[DFT (PBEsol)] WSbO4 [Pnc2] (remark: doubtful: two programs disagree under PBEsol): V/N = 14.3 Å^3/atom
[r2SCAN+D4] In2Al2PSb2As [Pmm2]: V/N = 27.7 Å^3/atom
[DFT (PBEsol)] Al3SbS4Se2 [Cm]: V/N = 25.5 Å^3/atom
[PET-OMat-S+D3(BJ) (machine-learned potential)] magnesium mercury sulfide MgHgS2 [Pmc21]: V/N = 24.0 Å^3/atom
[MACE-MPA-0 (machine-learned potential)] MgTlO6I [P312], at 4 GPa: V/N = 12.3 Å^3/atom
[HSE06+D3] AgHS [Aem2]: V/N = 19.1 Å^3/atom
[DFT (r2SCAN)] thorium osmium hydride ThOsH6 [R-3m]: V/N = 8.7 Å^3/atom
[DFT (PBEsol)] magnesium cadmium zinc oxide Mg2CdZnO4 [P3m1]: V/N = 12.9 Å^3/atom